Calculated properties

1. fluorite-type cobalt disilicide, NSP calculation: DFT (r2SCAN) calculated band gap 0.00 eV
2. cesium hexafluorosilicate (Cs2SiF6) [Fm-3m]: G0W0 with spin-orbit coupling calculated band gap 12.16 eV
3. Ti8NbV15O56 [R3]: DFT (r2SCAN) calculated band gap 2.42 eV
4. Li4As2O7 [P-1]: DFT (r2SCAN) calculated band gap 4.73 eV